| formula | symmetry | functional | incompressibility [GPa] |
|---|---|---|---|
| Ca3ZnO4 | R-3m | LDA | 139 |
| SiGe | P63/mmc | GGA-PBEsol | 81 |